Calculated properties

When the gas-phase reaction Zr(NMe2)3(NEt2) → Zr(NMe2)3 + NEt2 is calculated with a collision-limit estimate on ωB97M-V//PBE0-D3(BJ) (remark: not checked against measurements), the upper bound on log10(k∞/s⁻¹) at 200 °C is -21.0, the upper bound on log10(k∞/s⁻¹) at 300 °C is -13.9 and the upper bound on log10(k∞/s⁻¹) at 400 °C is -8.9.
We ran rev-vdW-DF2//r2SCAN+rVV10 on the reaction Mg* + 2 Cl* + HBr(g) → Mg vacancy + MgClBr(g) + HCl(g) at a top Mg atom (originally bonded to 5 Cl) on MgCl₂(101̄4) (1.56 nm² cell) (remark: r2SCAN+rVV10 missed its lab check on which materials etch) and found that its net reaction energy per atom removed is 2.99 eV.
We ran rev-vdW-DF2 on CN_ad → Cad + N_ad on the (321) surface of Mo (remark: not checked against measurements) and found that its reaction energy for separately adsorbed reactants and products is -0.22 eV.
When the dissociation of adsorbed CH₃N(CH)NH into adsorbed CH₃N(CH)N and H on Pt(111) is calculated with harmonic transition-state theory on r2SCAN+rVV10//rev-vdW-DF2 (remark: the same calculation in rev-vdW-DF2 missed its lab check on barriers), the log10 of the forward rate coefficient in s⁻¹ at 200 °C is 4.9, the log10 of the forward rate coefficient in s⁻¹ at 300 °C is 6.4, the log10 of the forward rate coefficient in s⁻¹ at 400 °C is 7.4 and the 300 °C reverse rate constant per site at unit coverages, log10(k/s⁻¹) is 6.1.
When the intermediate in the aqueous cleavage of the Si-Si bond of Si(BH3⁻)(SiH3)(OH)-SiH3 (a cluster model of silicon with boron) by water (3 further explicit waters, in pure water, direct path with no adduct; at this point: with the bond broken and a new group on the center) is calculated with B3LYP-D4/C-PCM, the Si–Si_LG distance (LG: leaving group) is 4.372 angstrom.
We ran PBEsol on r2SCAN+rVV10 geometries on an unsupported 4-cation-layer (111) slab cleaved from ferroelectric o-Hf₀.₅Zr₀.₅O₂ (Pca21) (polar axis c, Hf and Zr in alternate planes, with 4 H2O taken up on each face and 1 × (H⁺ taken off on the positive face and H⁺ added on the negative face) per 45 Å² cell) (remark: not checked against measurements) and found that its γ_surf (mean of both faces, relative to the crystal and free H2O at 0 K) is -0.39 J/m^2, its total energy referenced to the bulk monoclinic (P21/c) crystal and isolated H₂O molecules at T = 0 K is -82.4 meV per cation, its parent bulk phase energy with the monoclinic (P21/c) bulk set to zero is 55.2 meV per cation and its H₂O uptake energy per cell with respect to the clean slab (negative values favor uptake) is -9.689 eV.
We ran HSE06 on silicon-site tungsten (W_Si) in 4H-SiC (P6₃mc, no. 186) (4H polytype, charge 0, spin 1, on the quasi-cubic site of Si, about C3v symmetry, nucleus: W with 4 C at 2.02 to 2.07 Å, part of the defect and with the most spin) and found that its Voronoi spin population of the atom is 1.407 electrons, its s contribution to the site's PAW-sphere spin magnetisation is 0.106 electrons, its Nd↑ − Nd↓ in the atom's PAW sphere is 1.283 electrons and its f-orbital spin population in the atom's PAW sphere is -0.001 electrons.
We ran rev-vdW-DF2//r2SCAN+rVV10 on the reaction Zr* + F* + Hdmae(g) → Zr(dmae)* + HF(g) (dmae = 2-dimethylaminoethoxide) at a top Zr atom (originally bonded to 6 F) on (100) crystal plane of beta-phase ZrF₄, as a surface (1.54 nm² cell) (remark: not checked against measurements) and found that its ligand-uptake reaction energy is -0.95 eV.
When the reaction CH3C(C)C* → CH2C(C)C* + H* on Ru(10-15) is calculated with harmonic transition-state theory on RPBE//rev-vdW-DF2, the log10 of the forward rate coefficient in s⁻¹ at 200 °C is 6.2, the log10 of the forward rate coefficient in s⁻¹ at 300 °C is 7.3, the log10 of the forward rate coefficient in s⁻¹ at 400 °C is 8.1 and the 300 °C reverse rate constant per site at unit coverages, log10(k/s⁻¹) is 6.8.
When the carbon-carbon pair (C_Si–C_Si) in alpha-quartz SiO₂ (P3₂21, no. 154) (charge +1, spin 1/2, about C1 symmetry, nucleus: C with 3 O at 1.20 to 1.34 Å, part of the defect, 2.62 Å from the atom with the most spin) is calculated with HSE06, the carbon-13 contact hyperfine coupling is -0.13 MHz, the anisotropic ¹³C HFC A_aniso (A∥ = A_iso + 2A_aniso) is 0.92 MHz and the Voronoi spin population of the atom is -0.001 electrons.
When extra H atom at an interstitial site near the amorphous Al₂O₃/amorphous In₃GaZn₂O₈ interface (3.3 Å into the amorphous In3GaZn2O8 from interface 2, bonded to 1 O at charge +1, bonded to 1 In + 1 Zn at charge -1) is calculated with r2SCAN (remark: one site in one model; one charge is only metastable; the glass itself may hold the carrier; the same calculation in HSE06 missed its lab check), the defect level (+1/-1) above EV of a-In₃GaZn₂O₈ is 1.90 eV.
When the reaction O-H* + MoF6 → O-MoF5* + HF at a full inhibitor layer of acetic acid (bound by AcOH + OH* → C2H3O2* + H2O; 5.4 per nm²), less one molecule per cell, on amorphous Al2O3 with 7.2 OH per nm² (1.11 nm² cell, gas at 10 Pa) is calculated with transition-state theory on r2SCAN+rVV10 (remark: not checked against measurements; one patch of a glass that a learned potential made; the reference layer relaxed to a lower form; the slab has a lower form; with estimated vibrations), the log10(net TOF / s⁻¹) at 250 °C, without competing reactions is -11.6, the log10(net TOF / s⁻¹) at 400 °C, without competing reactions is -9.2 and the log10(net TOF / s⁻¹) at 550 °C, without competing reactions is -7.7.